DFT results

[rev-vdW-DF2] uncovered (111) face of rhodium, band of the rock of CH3 bonded to N (the highest in wavenumber of 3 such; one mode per cell) at the reacting site before the step NMe2* + H* → HNMe2 (earlier: HNMe2 dissociates at a bond to H), 1.0 nm² cell (remark: such values missed their lab check in r2SCAN+rVV10): harmonic normal-mode frequency = 1163 cm-1
[RPBE at r2SCAN's lattice] zircon-type ZrSiO4, H interstitial (H_i), charge +1, C1 symmetry, local vibrational mode: the highest of 4, mainly a stretch of O-H (remark: rough, as the stretch pulls hard on its neighbours): mode frequency (harmonic) = 3022 cm-1
[PBEsol at r2SCAN's lattice] hexagonal GaN, Mn-Be pair (Mn_Ga–Be_Ga), charge +1, Cs symmetry, local vibrational mode: the highest of 3 found about its light atoms, in a phonon gap (remark: its lab check passed, but had no case like this): mode frequency (harmonic) = 456 cm-1
[RPBE at r2SCAN's lattice] cubic diamond (C), H-vacancy pair (H_i–V_C), charge -2, Cs symmetry, local vibrational mode: the highest of 2, mainly a stretch of C-H (remark: may depend on the cell's size and k-points; rough, as the stretch pulls hard on its neighbours): mode frequency (harmonic) = 2702 cm-1
[rev-vdW-DF2] bare amorphous InGaZnO4, band of the antisymmetric C-H stretch of CH3 bonded to Al (2 modes per cell) at the reacting site after the step AlMe2* → AlMe* + Me* (earlier: AlMe3 monomer dissociates at its bond to Me), 1.2 nm² cell (remark: such values missed their lab check in r2SCAN+rVV10; one small patch, and a learned potential made the glass; the product may have lower forms): harmonic vibrational frequency (intensity-weighted average) = 3011 cm-1
[HSE06 at r2SCAN's lattice] cubic GaP, O-Mg pair (O_P–Mg_Ga), charge -1, Cs symmetry, local vibrational mode: the 2nd highest of 3: harmonic wavenumber for a supercell of 64 lattice sites with single-k-point sampling = 496 cm-1
[r2SCAN+rVV10] hydroxylated (0001) surface of α-Al2O3 at a bridging OH coverage of 15.3 nm⁻², band of the symmetric Mo-F stretch of F bonded to Mo (one mode per cell) at the reacting site after the step O-MoF5* + H2O → O-MoF4(OH)* + HF (earlier: MoF6 binds at O-H and loses F as HF), 1.4 nm² cell (remark: such values missed their lab check in r2SCAN+rVV10; the product may have lower forms; less sure, as it couples to atoms that were held): harmonic normal-mode frequency = 630 cm-1
[rev-vdW-DF2] β-Si3N4(0001) with NH2 and NH coverages of 6.0 and 6.0 nm⁻², band of the symmetric N-C stretch of CH3 bonded to N (one mode per cell) at the reacting site after the step N-H* + Mo(NtBu)2(NMe2)2 → N-Mo(NtBu)2(NMe2)* + HNMe2, 1.5 nm² cell (remark: such values missed their lab check in r2SCAN+rVV10; the product may have lower forms): harmonic normal-mode frequency = 954 cm-1
[rev-vdW-DF2] uncovered (0001) face of ruthenium, band of the antisymmetric deformation of CH3 bonded to N (mixed with the umbrella of CH3 bonded to N; the higher in wavenumber of 2 such; 2 modes per cell) at the reacting site after the step SiMe3* → SiMe2* + Me* (earlier: SiMe3(NMe2) dissociates at its bond to NMe2), 1.0 nm² cell (remark: such values missed their lab check in r2SCAN+rVV10; the product may have lower forms): harmonic vibrational frequency (intensity-weighted average) = 1439 cm-1
[r2SCAN+rVV10] (111) face of silicon with one OH grafted onto each outermost silicon atom, band of the Mo-O stretch of O bonded to Mo and Si (mixed with the Si-O stretch of O bonded to Mo and Si; bend of OH bonded to Si; one mode per cell) at the reacting site after the step O-H* + MoO2Cl2 → O-MoO2Cl* + HCl, 1.2 nm² cell (remark: an idealized termination; the product may have lower forms): harmonic normal-mode frequency = 913 cm-1, harmonic vibrational frequency upon H-to-D isotopic substitution = 910 cm-1
[rev-vdW-DF2] α-cristobalite SiO2(101) with 4.9 single silanols per nm², band of the Si-O stretch of OH bonded to Si (mixed with the bend of OH bonded to Si; motion of the slab's own bonds; the higher in wavenumber of 2 such; one mode per cell) at the reacting site before the step Zr-O-H* + Hf(NMe2)4 → Zr-O-Hf(NMe2)3* + HNMe2 (earlier: ZrCl4 binds at O-H and loses Cl as HCl, then H2O replaces the grafted group's Cl with OH, releasing HCl (three times)), 1.6 nm² cell (remark: such values missed their lab check in r2SCAN+rVV10): harmonic normal-mode frequency = 986 cm-1
[r²SCAN] 2H-AlN, Al-site C (C_Al), charge 0, Cs symmetry, local vibrational mode: the highest of 3: mode frequency (harmonic) = 971 cm-1, harmonic LVM frequency (defect carbon as ¹³C instead of ¹²C) = 946 cm-1
[PBEsol at r2SCAN's lattice] wurtzite BeO [P63mc, no. 186], B-B pair (B_Be–B_Be), charge -1, C1 symmetry, local vibrational mode: the only one, shared by the defect's B and B (remark: its lab check passed, but had no case like this): mode frequency (harmonic) = 1191 cm-1
[rev-vdW-DF2] amorphous HfO2 with a surface OH density of 6.7 nm⁻², band of the bend of OH bonded to two Hf (the 4th highest in wavenumber of 4 such; one mode per cell) at the reacting site after the step O-H* + MoO2Cl2 → O-MoO2Cl* + HCl, 1.2 nm² cell (remark: such values missed their lab check in r2SCAN+rVV10; one small patch, and a learned potential made the glass; the product may have lower forms): harmonic normal-mode frequency = 593 cm-1
[HSE06 at r2SCAN's lattice] cubic ZnTe, H-vacancy pair (H_i–V_Te), charge +1, C2v symmetry, local vibrational mode: the 3rd highest of 4 found about its light atoms, a bend or wag of H across its bonds to Zn and Zn: harmonic wavenumber for a supercell of 64 lattice sites with single-k-point sampling = 578 cm-1
[PBEsol] H-terminated 4H-SiC(0001) (one H per surface Si atom), band of the Si-H stretch of SiH bonded to three C (5 modes per cell) at the reacting site before the step Si-H* + Hf(NMe2)4 → Si-Hf(NMe2)3* + HNMe2, 1.0 nm² cell: harmonic vibrational frequency (intensity-weighted average) = 2117 cm-1
[rev-vdW-DF2] uncovered (110) face of molybdenum, band of the antisymmetric Ru-C stretch of CH2 bonded to C and Ru (2 modes per cell) at the reacting site after the step Ru(dmbd)(CO)3 → Ru(dmbd)(CO)2* + CO* (dmbd = 2,3-dimethylbutadiene), 1.1 nm² cell (remark: such values missed their lab check in r2SCAN+rVV10; the product may have lower forms): harmonic vibrational frequency (intensity-weighted average) = 340 cm-1
[rev-vdW-DF2] bare Ir(111), band of the umbrella of CH3 bonded to N (mixed with the antisymmetric deformation of CH3 bonded to N; 3 modes per cell) at the reacting site before the step NMe2* + H* → HNMe2 (earlier: HNMe2 dissociates at a bond to H), 1.0 nm² cell (remark: such values missed their lab check in r2SCAN+rVV10): harmonic vibrational frequency (intensity-weighted average) = 1395 cm-1
[PBEsol] clean Ge(001)-2×1, band of the wag of PH2 bonded to Ge (one mode per cell) at the reacting site after the step PH3(g) → PH2* + H* (at the two atoms of one dimer (bare Ge and bare Ge)), 2.6 nm² cell (remark: the product may have lower forms): harmonic normal-mode frequency = 603 cm-1
[r2SCAN+rVV10] bare La2O3(0001) in its hexagonal phase, band of the rock of CH3 bonded to N (mixed with the N-C stretch of CH3 bonded to N; the highest in wavenumber of 4 such; one mode per cell) at the reacting site after the step SiMe3(NMe2) → SiMe3* + NMe2*, 1.2 nm² cell (remark: such values missed their lab check in r2SCAN+rVV10; the product may have lower forms): harmonic normal-mode frequency = 1191 cm-1
[PBEsol] 2H-WSe2, P-O pair (P_Se–O_Se), 2H polytype, at the measured lattice, charge -1, C3v symmetry, local vibrational mode: the 2nd highest of 5, 2-fold degenerate: mode frequency (harmonic) = 474 cm-1